Simulation summary

We ran r²SCAN+SOC on YZrGe(100) (space group I4/mmm) (8.2 Å slab) and found that its work function Φ is 3.3 eV. We ran r²SCAN+SOC on BaRuIrAs$_2$(100) (space group I$\bar{4}$m2) (4.1 Å slab) and found that its work function Φ is 4.3 eV.